DFT results

r²SCAN+SOC gives ordered Ta0.5Nb0.5C in P-6, no. 174 (ε_biax = -2.4% in the (0001) plane, all other strains zero) (remark: doubtful: the cell may not be fully relaxed) a DOS near EF (about ±0.4 eV) of 0.432 states/eV per atom. WC gives simple cubic Sb (initial structure: P21/m) (remark: doubtful) a DOS near EF (about ±0.4 eV) of 0.560 states/eV per atom. DFT-PBEsol predicts that the lanthanum carbide La2C3 in I-43d, no. 220 (-1.5% [111] uniaxial strain, lateral dimensions fixed) (remark: doubtful: the cells may differ in a second way, such as a distortion that only some of them made, so their differences needn't come from the stated change) has a DOS near EF (about ±0.4 eV) of 0.499 states/eV per atom. DFT-PBEsol predicts that the cobalt nickel silicide CoNiSi4 in P4/mmm, no. 123 has a DOS near EF (about ±0.4 eV) of 0.201 states/eV per atom.